Calculated properties

We ran r2SCAN on orthorhombic Ce2S5Th (space group Pnma, orthorhombic) and found that its shortest Th–S bond length is 2.74 angstrom and its shortest Ce–S bond length is 2.89 angstrom.
When triclinic As2MoO8Tl (space group P-1, triclinic) is calculated with r²SCAN+U, the shortest As–O bond length is 1.63 angstrom, the shortest Mo–O bond length is 1.92 angstrom and the shortest Tl–O bond length is 3.01 angstrom.
When orthorhombic AlMg6Y (space group Amm2, orthorhombic) is calculated with r2SCAN, the dNN(Mg–Mg) is 3.07 angstrom, the shortest Mg–Al bond length is 3.11 angstrom and the shortest Y–Al bond length is 3.12 angstrom.
When C12H12N4S2 (space group P21/c) is calculated with r²SCAN+rVV10, the shortest C–H bond length is 1.08 angstrom, the shortest C–N bond length is 1.33 angstrom and the shortest C–S bond length is 1.75 angstrom.
When Fe7Ni5 (space group Cmmm) is calculated with r2SCAN, the shortest Fe–Ni bond length is 2.45 angstrom and the dNN(Fe–Fe) is 2.51 angstrom.
We ran r2SCAN on tetragonal AlCa4Sn3 (space group I4/mcm, tetragonal) and found that its shortest Al–Sn bond length is 2.92 angstrom, its dNN(Sn–Sn) is 3.01 angstrom and its shortest Ca–Sn bond length is 3.18 angstrom.
We ran r²SCAN+rVV10 on monoclinic C8H8BrNO2 (space group P2_1, monoclinic) and found that its shortest H–N bond length is 1.01 angstrom, its shortest C–H bond length is 1.08 angstrom, its shortest C–O bond length is 1.23 angstrom, its shortest C–N bond length is 1.36 angstrom, its dNN(C–C) is 1.37 angstrom and its shortest C–Br bond length is 1.90 angstrom.
When FeSe (space group P2/c) is calculated with r²SCAN+rVV10, the shortest Fe–Se bond length is 2.42 angstrom.
We ran r2SCAN on triclinic AgOZr6 (space group P-1, triclinic) and found that its shortest Zr–O bond length is 2.21 angstrom and its shortest Zr–Ag bond length is 2.77 angstrom.
When monoclinic C10H12BN3O2 (space group Pc, monoclinic) is calculated with r²SCAN+rVV10, the shortest H–O bond length is 0.98 angstrom, the shortest H–N bond length is 1.03 angstrom, the shortest C–H bond length is 1.08 angstrom, the shortest C–O bond length is 1.23 angstrom, the shortest C–N bond length is 1.30 angstrom and the dNN(C–C) is 1.39 angstrom.
We ran r2SCAN on NaBrO4·H2O (space group C2/c) and found that its shortest H–O bond length is 0.97 angstrom, its shortest Br–O bond length is 1.62 angstrom and its shortest Na–O bond length is 2.36 angstrom.
When monoclinic Cu2Ra2S5U (space group C2/m, monoclinic) is calculated with r2SCAN, the shortest Cu–S bond length is 2.31 angstrom, the shortest U–S bond length is 2.68 angstrom and the shortest Ra–S bond length is 3.15 angstrom.
We ran r2SCAN on Fe3Co5 (space group R-3m) and found that its shortest Fe–Co bond length is 2.44 angstrom and its dNN(Co–Co) is 2.45 angstrom.
We ran r2SCAN on trigonal CaCs2F6Zn (space group P-3m1, trigonal) and found that its shortest Zn–F bond length is 2.04 angstrom, its shortest Ca–F bond length is 2.25 angstrom and its shortest Cs–F bond length is 3.08 angstrom.
When tetragonal Co5Hf4Zn (space group P4/mmm, tetragonal) is calculated with r2SCAN, the shortest Co–Zn bond length is 2.59 angstrom and the shortest Hf–Co bond length is 2.68 angstrom.
When rhombohedral Ac3K3NpS8 (space group R-3m, rhombohedral) is calculated with r²SCAN+rVV10, the shortest Np–S bond length is 2.73 angstrom, the shortest Ac–S bond length is 2.97 angstrom and the shortest K–S bond length is 3.24 angstrom.
We ran r2SCAN on orthorhombic InSr3Zn (space group Cmcm, orthorhombic) and found that its shortest Sr–In bond length is 3.40 angstrom and its shortest Sr–Zn bond length is 3.40 angstrom.
We ran r²SCAN+U on triclinic CoLi3O3 (space group P-1, triclinic) and found that its shortest Co–O bond length is 1.80 angstrom and its shortest Li–O bond length is 1.90 angstrom.
We ran r2SCAN on tetragonal Ge2Mn2U (space group I4/mmm, tetragonal) and found that its shortest Mn–Ge bond length is 2.51 angstrom and its shortest U–Ge bond length is 3.15 angstrom.
We ran r²SCAN+rVV10 on monoclinic CeRb2Se4Y (space group P2/m, monoclinic) and found that its shortest Y–Se bond length is 2.89 angstrom, its shortest Ce–Se bond length is 2.98 angstrom and its shortest Rb–Se bond length is 3.39 angstrom.
We ran r2SCAN on Ti4ZnGeC2 (space group P-6m2) and found that its shortest Ti–C bond length is 2.10 angstrom, its shortest Ti–Ge bond length is 2.74 angstrom and its shortest Ti–Zn bond length is 2.85 angstrom.
We ran r2SCAN on Ba5Pd2O9 (space group P321) and found that its shortest Pd–O bond length is 2.00 angstrom and its shortest Ba–O bond length is 2.58 angstrom.
We ran r2SCAN on tetragonal Pt9WZn2 (space group P4/mmm, tetragonal) and found that its shortest Pt–Zn bond length is 2.70 angstrom, its dNN(Pt–Pt) is 2.74 angstrom and its shortest W–Pt bond length is 2.74 angstrom.
We ran r2SCAN on cubic AlPtSn (space group F-43m, cubic) and found that its shortest Pt–Al bond length is 2.67 angstrom and its shortest Pt–Sn bond length is 2.67 angstrom.
We ran r2SCAN on hexagonal ordered ScSb0.5As0.5 (space group P6_3/mmc, hexagonal) and found that its shortest Sc–As bond length is 2.76 angstrom and its shortest Sc–Sb bond length is 2.94 angstrom.
When cubic Mg23TeY6 (space group Fm-3m, cubic) is calculated with r2SCAN, the dNN(Mg–Mg) is 2.93 angstrom and the shortest Y–Te bond length is 3.03 angstrom.
When Y2CoRuSi2 (space group P-4m2) is calculated with r2SCAN, the shortest Co–Si bond length is 2.38 angstrom, the shortest Ru–Si bond length is 2.38 angstrom and the shortest Y–Co bond length is 2.95 angstrom.
When rhombohedral Cs2F12Rh3Tl (space group R-3m, rhombohedral) is calculated with r2SCAN, the shortest Rh–F bond length is 1.96 angstrom, the shortest Tl–F bond length is 2.76 angstrom and the shortest Cs–F bond length is 2.93 angstrom.
When tetragonal Cr4FeNb5 (space group P4/mmm, tetragonal) is calculated with r2SCAN, the shortest Nb–Cr bond length is 2.67 angstrom and the shortest Nb–Fe bond length is 2.67 angstrom.
We ran r2SCAN on hexagonal CuGaMg3PtY3 (space group P-6, hexagonal) and found that its shortest Mg–Cu bond length is 2.69 angstrom, its shortest Mg–Ga bond length is 2.91 angstrom, its shortest Mg–Pt bond length is 2.94 angstrom and its shortest Y–Pt bond length is 2.95 angstrom.
We ran r²SCAN+rVV10 on SiSe (space group Cmc21) and found that its shortest Si–Se bond length is 2.30 angstrom.
When orthorhombic Dy3Ga8Rh3 (space group Immm, orthorhombic) is calculated with r2SCAN, the shortest Rh–Ga bond length is 2.53 angstrom, the shortest Dy–Rh bond length is 2.95 angstrom and the shortest Dy–Ga bond length is 3.02 angstrom.